Simulation summary

Compound & System & Method & Hirshfeld charge on Mo [e] & Least positive Hirshfeld partial charge among the chlorine atoms [e] & Highest Hirshfeld charge on any Cl atom [e] & Hirshfeld charge of the N(SiMe₃)₂ ligand [e] \\
\hline
gaseous MoCl5(hmds) & name: (bis(trimethylsilyl)amido)pentachloromolybdenum & ωB97X-D3(BJ) & 0.73 & -0.18 & -0.15 & 0.11 \\